Computed values

compound  system  method  remark  E<sub>ads</sub> (negative for stable adsorption) [eV]
SiH<sub>3</sub>(ads) on clean Mo(110)  not dissociated, surface concentration 0.89E14 cm-2  RPBE  the same calculation in r2SCAN+rVV10 missed its lab check; at best metastable, as a reacted form is lower in r2SCAN+rVV10  -3.23